DFT results

Task: estimate the RPBE result for C diffusion along the coincidence interface of Rh(111) with O-terminated α-quartz SiO2(0001) (matched at 13:4 surface cells, rotated by 13.9°, SiO2 strained by -1.5% and -1.5%) (remark: the same calculation in r2SCAN missed its lab check; an idealized interface).
Answer: energy of C in the substitutional position above its ground-state configuration there 0.55 eV and interstitial C energy relative to the most stable C site there 0.00 eV

Task: estimate the scalar-relativistic r2SCAN result for an isolated system of one neutral yttrium atom and one neutral thallium atom (lowest electronic state found, spin-unrestricted).
Answer: total spin squared ⟨S²⟩ at an interatomic distance of 1.4 Å 2.01, total spin squared ⟨S²⟩ at an interatomic distance of 1.5 Å 2.01, total spin squared ⟨S²⟩ at an interatomic distance of 1.6 Å 2.01, total spin squared ⟨S²⟩ at an interatomic distance of 1.8 Å 2.01, total spin squared ⟨S²⟩ at an interatomic distance of 2 Å 2.02 and total spin squared ⟨S²⟩ at an interatomic distance of 2.2 Å 2.50

Task: estimate the scalar-relativistic r2SCAN result for an isolated system of one neutral tin atom and one neutral lanthanum atom (lowest electronic state found, relative to the separate atoms) (remark: not checked against measurements; r2SCAN's free La atom has a configuration that isn't the lowest in CCSD(T)).
Answer: interaction potential at an internuclear distance of 1.2 Å 137.0 eV, interaction potential at an internuclear distance of 1.3 Å 94.73 eV, interaction potential at an internuclear distance of 1.4 Å 66.00 eV, interaction potential at an internuclear distance of 1.5 Å 45.78 eV, interaction potential at an internuclear distance of 1.6 Å 31.39 eV and interaction potential at an internuclear distance of 1.8 Å 13.84 eV

Task: estimate the r2SCAN+rVV10 result for a vacuum-separated ZrO2 (011) slab containing 10 cation planes and constructed from the non-centrosymmetric orthorhombic structure (space group Pca2_1) (polar axis c, bare, faces named by its polarization as cut) (remark: not checked against measurements; the film left that phase as it relaxed, and what it became depends on the search).
Answer: average bond length of 3-fold coordinated O at the positive polar surface 2.16 Å and mean Bader charge qB of μ_3-O at the surface on the positive side of the polarization -1.32 e

Task: estimate the ωB97M-V//ωB97X-D3(BJ) result for gaseous ScOBr (name: bromooxoscandium) (remark: not checked against measurements).
Answer: vertical ionization energy 10.04 eV, adiabatic ionization energy 9.50 eV, vertical EA 1.17 eV, electron affinity E(optimized neutral) − E(optimized anion) 1.28 eV and vertical electron detachment energy of the anion 1.36 eV

Q: What does B3LYP-D4/C-PCM give for the first transition state in the aqueous cleavage of the Si-Si bond of SiH2(SiH3)-SiH3 (a cluster model of silicon) by HF2⁻ (3 further explicit waters, etchant at 1 mol/L, associative path; at this point: Si-F forms and 2 H transfers)?
A: The d(Si–Si) for the bond to the leaving group is 2.341 Å, the magnitude of the imaginary frequency ν‡ is 151 1/cm, the forming Si–F bond distance is 2.133 Å and the bond angle between the attacking and departing groups is 87 degrees.

Task: estimate the r2SCAN-D4/SMD//B3LYP-D4 result for the Si–O bond-breaking reaction of the SiO2 model cluster Si(OSiH3)(OH)2-OSiH3 with HF and HCl in water (3 further explicit waters, etchant at 1 mol/L, its parts already together, associative path) (remark: this method missed its lab check).
Answer: ΔG‡ at 25 °C (maximum rise in G from the reactants or any prior minimum) 57.3 kJ/mol and common logarithm of the transition-state theory (TST) rate per bond per second with 1 molar pre-associated etchant at 25 °C 2.8

Task: estimate the r2SCAN+rVV10 result for lone zirconium adatom on suspended monolayer graphene with a carbon monovacancy (remark: not checked against measurements; leaving the opening costs more).
Answer: through-sheet diffusion barrier from where the atom lands 5.07 eV